DFT results

PdNi, thin (100)-oriented layer, approximately 13 Å thick, {111} in cubic notation | DFT (PBE) | workfunction: 5.05 eV
Sn7Si (I-42m) | DFT (PBE) | D(E) averaged from about 0.4 eV below to about 0.4 eV above EF: 0.458 states/eV per atom